Calculated properties

formula; space group; case; theory; remark; surface formation energy [J/m^2]
tetragonal Ir8Pt (101); No. 139; 13.9 Å thick film; WC; doubtful: it includes the strain energy of another functional's geometry; 3.17